| Crystal | Space group | Case | Theory | Remark | Formation energy [eV/atom] |
|---|---|---|---|---|---|
| MgCd2ZnSe4 | P-42m | - | AM05 | - | -0.71 |
| TiRuRhIn | F-43m | - | RPA@r2SCAN | - | -0.64 |
| LuNi2Ge2 | I4/mmm | - | HSE06 | - | -0.68 |
| PbSi8C | R3m | - | PBEsol | - | 0.36 |
| In₂Rh | #225 | - | SCAN | doubtful: it includes the strain energy of another functional's geometry | -0.38 |
| PS₂ | #164 | - | SCAN+rVV10 | - | -0.08 |
| SNF₃ | #62 | - | LDA | doubtful: it includes the strain energy of another functional's geometry | -1.04 |
| ZnLa2MnO6 | R-3 | - | r2SCAN+rVV10 | - | -2.98 |
| BiIn₂Cu₃ | #38 | - | PBEsol | - | 0.15 |
| SnNiLa₂O₆ | #123 | - | PBEsol | - | -2.35 |
| Sn₃WSe₈ | #10 | - | r2SCAN+rVV10 | - | -0.38 |
| BaAg2ZnSb | Imm2 | - | rev-vdW-DF2 | doubtful: it includes the strain energy of another functional's geometry | -0.35 |
| AlZnSc₂ | #123 | - | GAM | - | -0.35 |
| Al₃ScC₃ | #194 | - | r2SCAN | - | -0.55 |
| CdAlF5 | Immm | - | TM | doubtful: it includes the strain energy of another functional's geometry | -3.03 |
| AgCo₄Nb₃ | #156 | - | r2SCAN | doubtful: it includes the strain energy of another functional's geometry | 0.33 |
| ScSnBr5 | Immm | - | PBEsol | - | -1.35 |
| Ta2WS4Te2 | P3m1 | - | PET-OMat-S (machine-learned potential) | doubtful: it includes the strain energy of another functional's geometry | -0.71 |
| PtNi₃Ta₈ | #87 | - | r2SCAN-L | doubtful: it includes the strain energy of another functional's geometry | -0.27 |
| CoIrV₆ | #139 | - | r2SCAN | doubtful: it includes the strain energy of another functional's geometry | -0.28 |
| PtCo2GeSi2 | Amm2 | - | PBEsol | - | -0.39 |
| CuPd₂Hf | #123 | - | mBEEF | - | -0.56 |
| Pb₂P₃O₁₀ | #8 | - | MACE-MPA-0 (machine-learned potential) | - | -2.07 |
| CuMgKO₂ | #13 | - | PBEsol | - | -1.58 |
| CrWO3 | R-3c | - | r2SCAN | - | -1.69 |
| PbBeZn2Te4 | P3m1 | - | PBEsol | - | -0.25 |
| SnZn₄Mn | #160 | - | PBEsol | - | 0.17 |
| Sn₆CuAu₃Ni₂ | #162 | P3̄1m chemical order, 33% hetero-pairs | MACE-MPA-0 (machine-learned potential) | - | -0.19 |
| ScLuCs₂S₄ | #166 | - | SevenNet-0 (machine-learned potential) | - | -1.76 |
| Mg2Mn2S3Te | R3m | - | MACE-MPA-0+D3(BJ) (machine-learned potential) | - | -0.85 |
| CdAu₂SiS₃Se | #8 | - | PBEsol | - | -0.29 |
| Pb₃Ge₅Se₂Te₆ | #8 | - | PBEsol | - | -0.21 |